Computed values

Compound; Case; Method; Remark; Result
Pca2₁ ZrO2 with 6.25% La on cation sites and 3.12% H on anion sites; zero external stress, one Zr30La2O62H2 SQS supercell, one domain, index 1 for the long axis and 3 for the polar axis, pointing along P relative to fluorite; r²SCAN; not checked against measurements; "e33 piezoelectric coefficient -1.48 C/m²; e31 piezoelectric coefficient -1.94 C/m²; e32 piezoelectric coefficient -1.79 C/m²; e15 piezoelectric coefficient -0.33 C/m²; e24 piezoelectric coefficient 0.64 C/m²"
cation-codoped polar orthorhombic ZrO2 containing Sc (3.12% of cation sites) and Nb (3.12% of cation sites); zero external stress, one Zr30ScNbO64 SQS supercell, one domain, index 1 for the long axis and 3 for the polar axis, pointing along P relative to fluorite; HSE06; not checked against measurements; "e33 piezoelectric coefficient -1.45 C/m²; e31 piezoelectric coefficient -2.24 C/m²; e32 piezoelectric coefficient -1.88 C/m²; e15 piezoelectric coefficient -0.37 C/m²; e24 piezoelectric coefficient 0.65 C/m²"
ZrO2:Bi (Pca2₁, 12.5% cation-site substitution, 3.12% of O sites vacant for charge balance); zero external stress, one Zr28Bi4O62 SQS supercell, one domain, index 1 for the long axis and 3 for the polar axis, pointing along P relative to fluorite; r2SCAN+rVV10; not checked against measurements; "e33 piezoelectric coefficient -1.85 C/m²; e31 piezoelectric coefficient -1.84 C/m²; e32 piezoelectric coefficient -2.09 C/m²; e15 piezoelectric coefficient -0.48 C/m²; e24 piezoelectric coefficient 0.69 C/m²"
wurtzite GaN co-doped with Sr (4.17% of cation sites) and Hf (4.17% of cation sites); single-domain, fully relaxed Ga44Sr2Hf2N48 supercell, one special quasi-random structure; r2SCAN+rVV10; not checked against measurements; "e33 piezoelectric coefficient 0.96 C/m²; e31 piezoelectric coefficient -0.44 C/m²; e15 piezoelectric coefficient -0.32 C/m²; e31,eff of a substrate-clamped thin film -0.74 C/m²"